DFT results

4H-silicon carbide (P6₃mc, hexagonal), Re_{Si}, 4H polytype, charge 0, spin 1/2, on the hexagonal site of Si, about Cs symmetry by DD-PBE0 on HSE06 geometries (remark: a mean over unlike nuclei or directions) → net spin on all the C atoms 0.14 electrons, net spin on all the Re atoms 0.71 electrons, net spin on all the Si atoms 0.14 electrons
cubic diamond (carbon), Mg_{C}-Si_{C} pair, charge +1, spin 1/2, about Cs symmetry by DD-PBE0 on HSE06 geometries (remark: probably depends on the cell's size) → net spin on all the C atoms 0.98 electrons, net spin on all the Mg atoms 0.02 electrons, net spin on all the Si atoms 0.00 electrons
Si₂N₂O (disilicon dinitride oxide) (Cmc2₁, orthorhombic), C_{N}-N_{O} pair, charge +1, spin 1/2, about C1 symmetry by r2SCAN on HSE06 geometries → net spin on all the C atoms 0.27 electrons, net spin on all the N atoms 0.58 electrons, net spin on all the O atoms 0.01 electrons, net spin on all the Si atoms 0.13 electrons
bixbyite In2O3 (Ia-3), C on O's site, charge +3, spin 1/2, about C1 symmetry by PBEsol on HSE06 geometries (remark: this charge is never the stable one) → net spin on all the C atoms 0.06 electrons, net spin on all the In atoms 0.43 electrons, net spin on all the O atoms 0.51 electrons
monoclinic zirconia (P2₁/c, monoclinic), C_{O}-Sc_{Zr} pair, charge 0, spin 1/2, on the O site with 3 Zr at a mean 2.09 Å, about C1 symmetry by DD-PBE0 on HSE06 geometries (remark: this charge is never the stable one) → net spin on all the C atoms 0.63 electrons, net spin on all the O atoms 0.23 electrons, net spin on all the Sc atoms 0.05 electrons, net spin on all the Zr atoms 0.09 electrons